First-principles data

r2SCAN predicts that cubic NbF3 in #221 has a heat of formation of -2.95 eV per atom. r2SCAN gives trigonal Cu3Zn2Ga in #156 a transport spin polarisation Pt (negative for minority spin) of 0.00 %, an ωp,min over all directions of 4.00 eV, a maximum plasma frequency over all directions of 4.53 eV, a ρλ product of 27.5 10⁻¹⁶ Ω m², a resistivity times electron mean free path along the axis where the product is smallest of 23.1 10⁻¹⁶ Ω m² and a resistivity scaling figure of merit ρ0 × λ (worst axis) of 30.4 10⁻¹⁶ Ω m². HSE06 predicts that monoclinic double perovskite La2MgHfO6 (temperature: 300) has a component of the lattice thermal conductivity tensor along c at 300 K (DFT-HSE06, BTE) of 3.87 W/mK. r²SCAN+DMFT at 600 K with a fixed double counting gives Li3Mn3Ge2 in P-4m2 (double counting: fixed, bands: r2scan, kelvin: 600) a sensitivity of the electrical resistivity to a factor-of-ten decrease in the assumed scattering rate of 1 %, a DMFT power factor in the paramagnetic state at 600 K of 1.1 μW/(cm K²) and an electronic thermal conductivity κe in the paramagnetic state at 600 K from DMFT of 3.9 W/mK.